DFT results

Formula; System; Functional; Remark; Core-level Cu 2p3/2 binding energy (from the Fermi level, calibrated to one measured line) [eV]; Core-level Cu 2p3/2 binding-energy shift (relative to the substrate's own line) [eV]
bare Cu(111) slab; "surface Cu atom (bonded to 9 Cu, and to N of the adsorbate; 0.3 Å above the adsorbate-free surface's top heavy atom; one of 2 alike) beside intact adsorbed Zr(NEtMe)4, coverage 0.67 per nm²"; RPBE ΔSCF on r²SCAN+rVV10 geometries; its lab check passed, but had no case like this; 932.56; -0.25